Computed values

r2SCAN meta-GGA gives C1 N1 [Pnnm, no. 58] a nearest neighbours (C–N) of 1.43 Å.
r2SCAN meta-GGA predicts that TlSbF6 [R-3m] has a nearest neighbours (Sb–F) of 1.90 Å and a nearest neighbours (Tl–F) of 2.95 Å.
r2SCAN meta-GGA gives C2 Os1 U2 [I4/mmm, no. 139] a nearest neighbours (Os–C) of 2.15 Å and a nearest neighbours (U–C) of 2.33 Å.
r2SCAN meta-GGA predicts that Ca3AgO4 [Pm-3m] has a nearest neighbours (Ag–O) of 2.37 Å and a nearest neighbours (Ca–O) of 2.37 Å.
r2SCAN+rVV10 predicts that Nd1 Rb1 Se2 [R-3m, no. 166] has a nearest neighbours (Nd–Se) of 2.98 Å and a nearest neighbours (Rb–Se) of 3.43 Å.
r2SCAN meta-GGA predicts that Ca2 Mg1 N2 [P21/c, no. 14] has a nearest neighbours (Mg–N) of 2.12 Å and a nearest neighbours (Ca–N) of 2.38 Å.
r2SCAN+U gives MgNiSnO4 [Imma] a nearest neighbours (Mg–O) of 1.99 Å, a nearest neighbours (Sn–O) of 2.03 Å and a nearest neighbours (Ni–O) of 2.09 Å.
r2SCAN+U gives B4 Fe3 O12 Tb1 [R32, no. 155] a nearest neighbours (B–O) of 1.37 Å, a nearest neighbours (Fe–O) of 1.98 Å and a nearest neighbours (Tb–O) of 2.35 Å.